Calculations on gaseous MoCl5(NHMe2)⁺ (singlet, cation of: pentachloro(dimethylamine)molybdenum) with B2GP-PLYP-D3(BJ)//ωB97X-D3(BJ) (remark: a ground state's spin is unsure) yield a singlet–triplet electronic energy gap (E$_{T}$ − E$_{S}$) of 0.79 eV. Calculations on a Cl atom (bonded to 2 Zr of the surface) of reacted SiHCl3 (split into Cl2HSi (on O and Zr) and Cl (on Zr)) on pristine monoclinic ZrO$_{2}$($\bar{1}$11) (surface coverage 0.75 nm⁻²) with PBEsol ΔSCF on r2SCAN+rVV10 geometries (remark: not checked against measurements; other products may be lower) yield a Cl 2p3/2 binding energy minus that of Cl bonded to Si in gaseous SiHCl$_{3}$ of -3.19 eV. With DFT (PBEsol), we obtain for w-GaN:In with In at 33.3% of cation sites ((0001) film, +1% epitaxial strain, one Ga$_{32}$In$_{16}$N$_{48}$ SQS supercell) (remark: not checked against measurements) a piezoelectrically stiffened longitudinal sound velocity along the c axis of 6.89 km/s. Calculations on the CsCl-type RuAl(110) / about 5 Å of melt-quenched TiN / CsCl-type RuAl(110) junction (most stable of 3 small samples, stacking sequence given bottom to top, close-packed rows aligned) with DFT (r2SCAN) (remark: a learned potential made the glass; the film has reacted with the leads) yield a ⟨q$_{Bader}$⟩ of interlayer Ti of 1.74 e and a ⟨q$_{Bader}$⟩ of interlayer N of -1.65 e. Calculations on a Zn atom (bonded to 4 O; 3.99 Å from the defect) at interstitial H (charge -1; as H on metal; nearest metals Zn at 1.6 Å, Zn at 1.8 Å, In at 2.9 Å, Zn at 3.0 Å and In at 3.3 Å) in amorphous mixed oxide of indium, gallium and zinc in the atomic proportions 1:1:4 with DFT (r2SCAN) (remark: such values missed their lab check; a learned potential made the glass; usually not the lowest form at this charge) yield a ⁶⁷Zn quadrupolar coupling constant C_Q of 22.5 MHz and an EFG tensor asymmetry of 0.65. With ωB97M-V/SMD//B3LYP-D4 with 12 explicit outer waters and a learned potential's vibrations, we obtain for the aqueous conversion of [Si(C3H3O4)(OH)3(H2O)] (trigonal bipyramidal, singlet, ligand bound by 1 carboxyl O, protonated at carboxyl O) to [Si(C3H3O4)(OH)3] (tetrahedral, singlet, ligand bound by 1 carboxyl O, protonated at carboxyl O) (balanced by liquid water; ligand, in any protonation state: malonate) (remark: not checked against measurements; unsure by about 10 kJ/mol) a ΔG° at 25 °C of 13.0 kJ mol⁻¹. With r2SCAN on r2SCAN+rVV10 geometries, we obtain for a surface W atom (bonded to H and 10 W, and to C of the adsorbate; level with the adsorbate-free surface's top heavy atom) beside reacted SiMe3(NHSiMe3) (split into C5H16NSi2 (on W) and CH3 (on W)) on adsorbate-free W (110) facet (surface coverage 0.88 nm⁻²) (remark: other products may be lower) a Q$_{Bader}$ of W (ground state) of 0.14 e and a Bader charge on core-ionised W, counting the hole's positive charge of -0.44 e. Calculations on CH$_{3}$OH adsorbed on ethylbenzene-precovered Mo(110) (1.7 PhEt/nm²) (1.75 nm² cell, PhEt: ethylbenzene) with rev-vdW-DF2 (remark: the search may have missed a lower arrangement of the layer) yield a net adsorbate charge (Bader partitioning of the electron density) of -0.07 e, a ΔWF on adsorption of -0.18 eV and a maximum harmonic vibrational wavenumber of the adsorbate of 3371 cm-1.